Formula	Symmetry	System	Method	Remark	Result	expt.
Ag₂SnH₆	P3̄m1	-	HSE06	doubtful: it relaxed to a cell whose proportions differ from the given one's by over 8%	lowest Γ-point phonon frequency excluding acoustic modes (imaginary reported as negative) -150.0 cm⁻¹	-
SiO₂ (silicon(IV) oxide)	Ibam	under uniaxial strain of -2.4% in the [100] direction	PBEsol	-	lowest Γ-point phonon frequency excluding acoustic modes (imaginary reported as negative) -40.20 cm⁻¹; mean high-frequency relative permittivity 2.467; directionally averaged long-wavelength refractive index 1.571	unstrained SiO2 (phase not stated): electronic permittivity 2.37; unstrained SiO2 (tridymite): refractive index 1.47 (at 589 nm)
AgNb2B6	P6/mmm	-	PBEsol	-	lowest Γ-point phonon frequency excluding acoustic modes (imaginary reported as negative) 58.88 cm⁻¹	-
CdHg₂ZnTeS₃	Amm2	+6.75% [010]/[001] shear strain	r2SCAN	-	lowest Γ-point phonon frequency excluding acoustic modes (imaginary reported as negative) 21.26 cm⁻¹	-
SiGe	R-3m	-	r2SCAN	-	lowest Γ-point phonon frequency excluding acoustic modes (imaginary reported as negative) 60.52 cm⁻¹	-
Zr₂TaNbGe₂	Immm	ε_biax = +3% in the (001) plane, all other strains zero	PBEsol	-	lowest Γ-point phonon frequency excluding acoustic modes (imaginary reported as negative) 105.8 cm⁻¹	-
Ge2MnSe4	R-3m	at 1 GPa	rVV10	-	lowest Γ-point phonon frequency excluding acoustic modes (imaginary reported as negative) 35.24 cm⁻¹	-
HfZrTiTe₆	P3m1	-	r2SCAN+rVV10	-	lowest Γ-point phonon frequency excluding acoustic modes (imaginary reported as negative) 20.01 cm⁻¹	-
TiZr2S2Se4	C2/m	+2.25% biaxial strain in the (010) plane, other dimensions held	GFN1-xTB (tight binding)	doubtful: it relaxed to a cell whose proportions differ from the given one's by over 8%	lowest Γ-point phonon frequency excluding acoustic modes (imaginary reported as negative) 44.21 cm⁻¹	-
L12 Au₃Li	-	in the Au₃Cu lattice	MACE-MPA-0 (machine-learned potential)	-	lowest Γ-point phonon frequency excluding acoustic modes (imaginary reported as negative) 77.16 cm⁻¹	-
AlSnTe3	P-31m	+2% biaxial strain in the (0001) plane	r2SCAN+rVV10	-	lowest Γ-point phonon frequency excluding acoustic modes (imaginary reported as negative) 34.02 cm⁻¹	-
Hf2PdSi2	Immm	at 4.5 GPa	r2SCAN	-	lowest Γ-point phonon frequency excluding acoustic modes (imaginary reported as negative) 123.3 cm⁻¹	-
Cu₂CdSnSe₃Te	Cm	(010) biaxial strain, ε = -1.5%	r2SCAN	-	lowest Γ-point phonon frequency excluding acoustic modes (imaginary reported as negative) 44.30 cm⁻¹	-
MoFe₈	I4/mmm	-	PET-OMat-S (machine-learned potential)	-	lowest Γ-point phonon frequency excluding acoustic modes (imaginary reported as negative) 134.8 cm⁻¹	-
anti-CdCl2-type yttrium hypocarbide	-	(0001) biaxial strain, ε = -0.8%	BEEF-vdW	-	lowest Γ-point phonon frequency excluding acoustic modes (imaginary reported as negative) 128.8 cm⁻¹	-
ordered SnS₀.₄Se₀.₆	R3̄m	in the Pb₅S₂Se₃ lattice	PBEsol	-	lowest Γ-point phonon frequency excluding acoustic modes (imaginary reported as negative) -68.19 cm⁻¹	-
BN (boron nitride)	P6̄m2	under uniaxial strain of +0.5% in the [0001] direction	r2SCAN+rVV10	-	lowest Γ-point phonon frequency excluding acoustic modes (imaginary reported as negative) 53.43 cm⁻¹	-
Sr3YO	Pm-3m	-	SevenNet-l3i5 (machine-learned potential)	-	lowest Γ-point phonon frequency excluding acoustic modes (imaginary reported as negative) 23.21 cm⁻¹	-
GdSnO	P4/nmm	-	MACE-MPA-0 (machine-learned potential)	-	lowest Γ-point phonon frequency excluding acoustic modes (imaginary reported as negative) 36.61 cm⁻¹	-
ordered Sn₀.₂₅Ge₀.₇₅S	Pm	(001) biaxial strain, ε = +1.2%	rVV10	-	lowest Γ-point phonon frequency excluding acoustic modes (imaginary reported as negative) 41.35 cm⁻¹	-
Zr2N	I41/amd	+3% biaxial strain in the (001) plane	r2SCAN	-	lowest Γ-point phonon frequency excluding acoustic modes (imaginary reported as negative) 159.1 cm⁻¹	-
AgAlSe₂ (silver aluminium diselenide)	P3m1	under uniaxial strain of +1.5% in the [11̄00] direction	PBE0	-	lowest Γ-point phonon frequency excluding acoustic modes (imaginary reported as negative) 35.62 cm⁻¹	-
LiAgCl₂	I4̄2d	-	SevenNet-l3i5+D3(BJ) (machine-learned potential)	-	lowest Γ-point phonon frequency excluding acoustic modes (imaginary reported as negative) 19.42 cm⁻¹	-
gamma-molybdenum monocarbide	P6̄m2	(0001) biaxial strain, ε = -1%	HSE06	-	lowest Γ-point phonon frequency excluding acoustic modes (imaginary reported as negative) 545.1 cm⁻¹	-
Sc8Zr2ZnHg	I4/mmm	-2% uniaxial strain along [110]	r2SCAN	-	lowest Γ-point phonon frequency excluding acoustic modes (imaginary reported as negative) 60.85 cm⁻¹	-
BaAu₅Zn	I4̄m2	-	PET-OMat-S (machine-learned potential)	-	lowest Γ-point phonon frequency excluding acoustic modes (imaginary reported as negative) 10.24 cm⁻¹	-
Mg3BeN2O	P4/mmm	-	PBEsol	-	lowest Γ-point phonon frequency excluding acoustic modes (imaginary reported as negative) 179.1 cm⁻¹	-
Ag₃Cd₂BiO₆	C2/m	ε_biax = -3% in the (010) plane, all other strains zero	MACE-MPA-0 (machine-learned potential)	-	lowest Γ-point phonon frequency excluding acoustic modes (imaginary reported as negative) 16.26 cm⁻¹	-
M'-yttrium orthotantalate	P2/c	ε_biax = -1.5% in the (010) plane, all other strains zero	PBEsol	-	lowest Γ-point phonon frequency excluding acoustic modes (imaginary reported as negative) 124.6 cm⁻¹; mean high-frequency relative permittivity 4.726; directionally averaged long-wavelength refractive index 2.174	-
NbMoRuPt	Pmmm	-	PET-MAD-S 1.6 (machine-learned potential)	-	lowest Γ-point phonon frequency excluding acoustic modes (imaginary reported as negative) 92.53 cm⁻¹	-
BaCaNi	P2₁/m	+2% uniaxial deformation along [100], cell otherwise fixed	GAM	-	lowest Γ-point phonon frequency excluding acoustic modes (imaginary reported as negative) 50.23 cm⁻¹	-
CsAgPo	P4/nmm	-	HSE06	-	lowest Γ-point phonon frequency excluding acoustic modes (imaginary reported as negative) 22.13 cm⁻¹	-